r2SCAN+rVV10 run on ordered Cs0.5Rb1.5CuAs [Pm, #6] finished: electrons per atom (filled shells, Cs 5p) = 5.9, band centre from the valence band top (filled shells, Cs 5p) = -9.83 eV, electrons per atom (filled shells, Rb 4p) = 6.0, band centre from the valence band top (filled shells, Rb 4p) = -12.47 eV, electrons per atom (filled shells, Cu 3d) = 9.8, band centre from the valence band top (filled shells, Cu 3d) = -2.05 eV
r²SCAN run on La3SnO3 [C2/m] finished: elastic constant (C46) = 1.1 GPa
r²SCAN run on La2SrSi2 [P4/mbm, #127] finished: mean Bader charge (Sr) = 1.15 e, mean Bader charge (La) = 1.15 e, mean Bader charge (Si) = -1.60 e
r²SCAN run on Zn4CuMn [P4/mmm, #123] finished: nearest neighbours (Cu–Zn) = 2.53 Å, nearest neighbours (Zn–Zn) = 2.65 Å, nearest neighbours (Mn–Zn) = 2.69 Å
r²SCAN run on KUO2S [P4mm] finished: electron density of states mass = 8.3 m_e, effective density of conduction states at 300 K = 6.1e+20 per cm³, distance to the next conduction band of its spin = 0.05 eV, hole density of states mass = 46 m_e, effective density of valence states at 300 K = 7.9e+21 per cm³, distance to the next valence band of its spin = 0.68 eV
r²SCAN run on MgZr2Ir9 [P4/mmm] finished: shear modulus = 136 GPa, Young's modulus = 351 GPa, Poisson ratio = 0.29, density = 17.7 g/cm³, hydrostatic bulk modulus = 277 GPa, universal anisotropy index = 0.74
r²SCAN run on Mo6Nb5Hf [Immm, #71] finished: states at the Fermi level = 0.71 per eV per atom
r²SCAN run on InPd3Ca2Ge4 [P-4m2, #115] finished: absorption of a small sphere in water (400 to 700 nm) = 24 μm²/μm³, absorption of a small sphere in water (700 to 1350 nm) = 6.1 μm²/μm³
r²SCAN run on Al4PdY5 [P4/mmm, #123] finished: volume = 23.0 Å³/atom
r2SCAN with spin–orbit coupling run on PtGeS4 [C2/m, #12] finished: valence spin splitting = 0.00 meV, valence spin splitting coefficient α = 0.00 eV Å, conduction spin splitting = 0.00 meV, conduction spin splitting coefficient α = 0.00 eV Å
r2SCAN+rVV10 run on C3H7NO7Zn [P2_12_12_1, #19] finished: distance to the next valence band = 0.00 eV
r²SCAN run on NiLaP [P6_3/mmc, #194] finished: resistivity times mean free path along worst axis = 71.6 ×10⁻¹⁶ Ω m²